formula & space group & system & method & remark & isotropic ²⁷Al hyperfine coupling a [MHz] & axial ²⁷Al hyperfine coupling b (A∥ = a + 2b) [MHz] \\
\hline
wurtzite aluminium nitride & P6$_3$mc & Ti substituting for Al, charge 0, spin 1/2, about Cs symmetry, nucleus: Al with 4 N at 1.88 to 1.90 Å, 3.16 Å from the atom with the most spin, mean of 2 alike & hybrid DFT (HSE06) & the isotropic part lacks core polarization & 8.59 & 0.91 \\